We ran HSE06 hybrid DFT on a selenium dopant on a chlorine site (Se_Cl) in Cs2NaFeCl6 (I4/mmm) (1 in 18) and found that its substitution energy is 3.17 eV.

We ran HSE06 hybrid DFT on the Mg2Au3Ag3 (010) surface (Immm) (9.6 Å film) (remark: doubtful: it includes the strain energy of another functional's geometry) and found that its E_surf is 0.74 J m-2.

We ran HISS on a gallium dopant on a germanium site (Ga_Ge) in ZrRh3Ge2 (P63/mmc) (1 in 12) and found that its DOS near EF (about ±0.4 eV) is 0.226 states/eV per atom.

When the neutral aluminum vacancy (V_Al) (site 1 of 2) in Ti2TaRu6Al3 (P-3m1) (36-atom cell) is calculated with SCAN+rVV10, the DOS near EF (about ±0.4 eV) is 0.690 states/eV per atom.

When chalcopyrite CuInTe2 is calculated with TASK, the calculated largest energy gap near the Fermi level is 0.768 eV and the calculated energy of the lowest unoccupied state relative to the highest occupied state is 0.768 eV. When CuInTe2 (I-42d) is measured, the band gap is 0.95 eV (chalcopyrite, 298 K).

When a bromine dopant on a tellurium site (Br_Te) (next to 1 In and 2 Sb) in a sheet of BiInSb2Te6 (1 in 12) is calculated with r2SCAN meta-GGA, the calculated largest energy gap near the Fermi level is 0.532 eV and the calculated energy of the lowest unoccupied state relative to the highest occupied state is 0.000 eV.

We ran DFT (PBEsol) on a neutral K interstitial in KCdSbCl6 (P312) (27-atom cell, from the pure elements) (remark: doubtful: two programs disagree under PBEsol) and found that its E_f is -0.70 eV.

We ran r2SCAN+D3(BJ) on a sheet of InSbTe3 (Pnma) (3 layers) and found that its ionisation energy is 5.08 eV.

When a neutral Ga vacancy (site 2 of 3) in Ba2PtZn3Ga4 (P-4m2) (30-atom cell) is calculated with r2SCAN+SOC, the DOS near EF (about ±0.4 eV) is 0.451 states/eV per atom.

When the SrBi2O6 (11-20) surface (P-31m) (11.2 Å film) is calculated with DFT-LDA, the electron affinity (EA) is 6.45 eV.

When Cs2TcBr6 (Fm-3m) is calculated with r2SCAN meta-GGA (remark: doubtful: the average over energy may be far from the value at the Fermi level itself, and can even change the other way), the DOS near EF (about ±0.2 eV) is 1.527 states/eV per atom.

We ran HSE06 hybrid DFT on the neutral fluorine vacancy (V_F) (site 2 of 2) in Nb2F5 (Im-3m) (42-atom cell, Nb-rich) (remark: doubtful: it includes the strain energy of another functional's geometry) and found that its E_f is 1.80 eV.

When the Rb (001) surface (I4/mmm) (5.3 Å film) is calculated with DFT (PBEsol), the E_surf is 0.11 J m-2.

When the Ca4Zn3Sn (10-10) surface (R-3m) (6.0 Å film) is calculated with DFT (PBEsol), the E_surf is 0.78 J m-2.

We ran HSE06 hybrid DFT on the L21 TiRu2Si (110) surface (10.5 Å film) and found that its DOS near EF (about ±0.2 eV) is 0.275 states/eV per atom.

We ran HSE06 hybrid DFT on the (11-20) surface of InGa2N2As (P3m1) (5.3 Å film) and found that its calculated band gap Eg is 1.13 eV.

When Rb substituting for Ba in BaY2O4 (Fd-3m) (1 in 8) is calculated with PET-OMat-S (machine-learned potential), the substitution energy is 3.35 eV.

When the (010) surface of CuPdBiSe3 (P212121) (4.0 Å film) is calculated with HISS, the ionisation energy is 5.80 eV.

When a hafnium dopant on a zirconium site (Hf_Zr) in FeB-type ZrGe (1 in 16) is calculated with DFT-LDA (remark: doubtful: the average over energy may be far from the value at the Fermi level itself, and can even change the other way), the DOS near EF (about ±0.4 eV) is 0.325 states/eV per atom.

When the (100) surface of MoRuAl4 (Cmmm) (9.0 Å film) is calculated with PET-OMat-S (machine-learned potential), the E_surf is 1.57 J m-2.

We ran r2SCAN meta-GGA on the fcc RuH (001) surface (11.9 Å film) and found that its film thickness (nucleus to nucleus) is 10.79 Å and its smallest interatomic separation is 1.844 Å.

When the CuHg2InSe4 (010) surface (Cm) (6.3 Å film) is calculated with HSE06 hybrid DFT, the calculated band gap Eg is 1.56 eV.

When the neutral zirconium vacancy (Vac_Zr) in Zr2V3W (R-3m) (24-atom cell, from the pure elements) is calculated with DFT (PBEsol), the E_f is 4.96 eV.

When Ir substituting for Pt (site 2 of 5) in CrPt12Sn3 (P4/mmm) (1 in 24) is calculated with r2SCAN meta-GGA, the DOS near EF (about ±0.4 eV) is 0.668 states/eV per atom, the spin polarization near EF is 32.82 %, the total spin moment per cell is 6.251 Bohr magnetons and the highest spin magnetic moment among all atomic sites is 3.305 Bohr magnetons.